DFT results

TlP<sub>4</sub>F (P2<sub>1</sub>/m) by HSE06 hybrid DFT => calculated min. direct gap 0.99 eV
TaCsSe<sub>3</sub> (Cmc2<sub>1</sub>) by HSE06 hybrid DFT => calculated min. direct gap 0.45 eV
LiNaP<sub>2</sub>O<sub>6</sub> (C222) by HSE06 hybrid DFT => calculated min. direct gap 7.14 eV, theoretical density 2.28 g/cc
CrMnRbS<sub>2</sub> (Cmme) by r2SCAN meta-GGA => calculated min. direct gap 1.36 eV
InTlRb<sub>2</sub>S<sub>4</sub> (C222) by HSE06 hybrid DFT => calculated min. direct gap 2.11 eV
RaMg2Bi2 (P-3m1) by HSE06 hybrid DFT => calculated min. direct gap 0.85 eV
α-quartz-type FePO<sub>4</sub> (P3<sub>1</sub>21) by r2SCAN+U => calculated min. direct gap 3.00 eV
MoWCa<sub>6</sub>O<sub>12</sub> (R3) by HSE06 hybrid DFT => calculated min. direct gap 4.23 eV
AlLiP<sub>2</sub>O<sub>7</sub> (P2<sub>1</sub>) by HSE06 hybrid DFT => calculated min. direct gap 7.73 eV, theoretical density 2.85 g/cc, energy relative to competing phases 2 meV atom⁻¹
ordered B<sub>2</sub>Se<sub>1.5</sub>S<sub>1.5</sub> (P6<sub>3</sub>/m) by HSE06 hybrid DFT => calculated min. direct gap 2.62 eV
GdI2 (P63/mmc) by r2SCAN+rVV10 => calculated min. direct gap 0.79 eV
RhTeI (P2<sub>1</sub>/m) by HSE06 hybrid DFT => calculated min. direct gap 1.42 eV, calculated band-gap energy (incl. SOC) 0.96 eV
SnPdS<sub>2</sub> (C2/c) by HSE06 hybrid DFT => calculated min. direct gap 0.35 eV
RbTl2AlF6 (Immm) by HSE06 hybrid DFT => calculated min. direct gap 5.84 eV
NiTc2O8 (P-3) by HSE06 hybrid DFT => calculated min. direct gap 4.21 eV
BiB<sub>2</sub>O<sub>3</sub>F<sub>3</sub> (P1) by HSE06 hybrid DFT => calculated min. direct gap 6.26 eV, theoretical density 4.77 g/cc, energy relative to competing phases -2 meV atom⁻¹
NaKO (I4<sub>1</sub>22) by HSE06 hybrid DFT => calculated min. direct gap 1.20 eV
TiNaF<sub>4</sub> (P2<sub>1</sub>/c) by HSE06 hybrid DFT => calculated min. direct gap 3.61 eV
GeO2 (I213) by HSE06 hybrid DFT => calculated min. direct gap 5.67 eV [experiment: GeO2 (rutile, P42/mnm): band gap = 4.68 eV]
BiAgS<sub>2</sub> (I4<sub>1</sub>/amd) by GGA-PBE => calculated min. direct gap 0.25 eV
Rb2PtI5 (P4/mmm) by HSE06 hybrid DFT => calculated min. direct gap 0.97 eV
IrSbAs (P2<sub>1</sub>/c) by r2SCAN meta-GGA => calculated min. direct gap 1.03 eV
MoAgO<sub>2</sub>F<sub>4</sub> (P-1) by HSE06 hybrid DFT => calculated min. direct gap 2.57 eV, theoretical density 3.77 g/cc
Al2SnSe4 (Cccm) by HSE06 hybrid DFT => calculated min. direct gap 2.34 eV